Task: estimate the r2SCAN+SOC result for the (010) facet of orthorhombic Sr2AgGa (space group Amm2, No. 38) (6.8 Å film) (remark: doubtful: it includes the strain energy of another functional's geometry).
Answer: surface energy σ 0.65 J/m2

Task: estimate the r2SCAN+rVV10 result for Br replacing S (site 1 of 3) in monoclinic Ge2Sb4S3Te5 (space group Cm, No. 8) (1 in 9).
Answer: lattice parameter a 7.135 Å, b-axis lattice constant 4.169 Å, c 26.93 Å, mean dopant–neighbour distance over the 6 closest atoms 3.160 Å and relative change in volume per atom 1.824 %

Task: estimate the HSEsol result for the (110) facet of tetragonal BaSr4Ca (space group P4/mmm, No. 123) (13.3 Å film) (remark: doubtful: the cells may differ in a second way, such as a distortion that only some of them made, so their differences needn't come from the stated change).
Answer: electronic density of states near the Fermi level (within about 0.2 eV) 1.090 states/eV per atom

Task: estimate the SCAN+rVV10 result for the (001) surface of Sc2N (space group I41/amd) (4.7 Å film) (remark: doubtful: it includes the strain energy of another functional's geometry).
Answer: surface energy σ 1.41 J/m2

Task: estimate the r2SCAN+rVV10 result for Mn replacing Te (4-fold site) in rhombohedral Te4O9 (space group R-3, No. 148) (1 in 8).
Answer: lattice parameter a 9.265 Å, c 14.48 Å, mean dopant–neighbour distance over the 4 closest atoms 1.831 Å and relative change in volume per atom -2.796 %

Task: estimate the optPBE-vdW result for the (111) facet of cubic Zr6In2N (space group Fm-3m, No. 225) (20.6 Å film).
Answer: work function 4.24 eV

Q: What does DFT (PBEsol) give for Ag replacing Rh in tetragonal SrRhAl4Si2 (space group P4/mmm, No. 123) (12.5% Ag)?
A: The electronic density of states near the Fermi level (within about 0.4 eV) is 0.259 states/eV per atom.

Task: estimate the hybrid DFT (HSE06) result for a neutral Zn vacancy (site 5 of 6) in CdZn3S2Te2 (space group Cm) (32-atom cell).
Answer: computed largest gap near EF 0.972 eV and computed energy separation between the highest filled and lowest empty states 0.000 eV

Q: What does DFT (r2SCAN) give for a slab model of the (101) surface of Rh5Al (about 11 Å thick ({331} on the underlying cubic axes), with Cu for the outermost Rh)?
A: The electronic density of states near the Fermi level (within about 0.2 eV) is 1.094 states/eV per atom.

Task: estimate the PET-MAD-S 1.6 (machine-learned potential) result for Cd4SnSe5 (space group I4/mmm).
Answer: volume per atom 23.7 Å^3/atom

Task: estimate the hybrid DFT (HSE06) result for a neutral vacant Cu site in tetragonal TiNi5Cu2 (space group I4/mmm, No. 139) (32-atom cell).
Answer: electronic density of states near the Fermi level (within about 0.4 eV) 0.441 states/eV per atom

Q: What does HSE12 give for a (100) film of Co2PtNi3Al6 (about 12 Å thick ({102} on the underlying tetragonal axes), with Ir for the outermost Co)?
A: The electronic density of states near the Fermi level (within about 0.2 eV) is 0.248 states/eV per atom, the near-EF spin polarization is 0.57 % and the largest local spin magnetic moment μ_spin is 1.499 μB.

Task: estimate the HISS result for the (001) facet of tetragonal YLF (5.3 Å film).
Answer: ionization potential (IP) 11.23 eV

Q: What does DFT (PBEsol) give for the (100) facet of monoclinic Pd4AuIn (space group C2/m, No. 12) (12.6 Å film)?
A: The surface energy σ is 1.75 J/m2.

Task: estimate the DFT (PBEsol) result for the (100) surface of LaAgOSe (space group P4/nmm) (8.2 Å film).
Answer: ionization potential (IP) 3.69 eV

Q: What does r2SCAN+D3(BJ)-ATM give for Si replacing Sn in tetragonal VPd9Sn2 (space group P4/mmm, No. 123) (1 in 4) (remark: doubtful)?
A: The total spin magnetic moment of the cell is 2.571 μB.

Q: What does DFT (PBEsol) give for tetragonal K3InBr4 (space group I4/mmm, No. 139)?
A: The conduction-band effective mass is 0.39 m_0.

Q: What does DFT (PBEsol) give for monoclinic Sn4Ge6S2Te5Se3 (space group Pm, No. 6)?
A: The E_f is -0.23 eV per atom.

Task: estimate the HISS result for monoclinic SrSn5Te6 (space group C2/m, No. 12).
Answer: computed band gap 0.84 eV

Task: estimate the r2SCAN+rVV10 result for Cu replacing Pd in cubic Fr2PdBr6 (space group Fm-3m, No. 225) (1 in 4) (remark: doubtful: the moment doesn't fit the electron count, so bands are partly filled on this k-mesh).
Answer: total spin magnetic moment of the cell 1.839 μB and largest local spin magnetic moment μ_spin 0.528 μB

Q: What does hybrid DFT (HSE06) give for the (110) facet of cubic Y2ZnAl (space group Fm-3m, No. 225) (10.0 Å film)?
A: The computed band gap is 0.00 eV.

Q: What does DFT (PBEsol) give for a neutral Al vacancy in TiGaAl (space group I41/amd) (24-atom cell, from the pure elements)?
A: The formation energy is 2.13 eV.

Q: What does PBE0 give for Sn replacing Ga (site 2 of 2) in triclinic MnGa2S2Se2 (space group P1, No. 1) (1 in 10) (remark: doubtful)?
A: The computed largest gap near EF is 1.436 eV.

Q: What does SevenNet-l3i5 (machine-learned potential) give for a neutral Zn-on-Sn antisite in CdZn3Sn2O8 (space group R-3m) (28-atom cell, from the pure elements)?
A: The formation energy is 3.06 eV.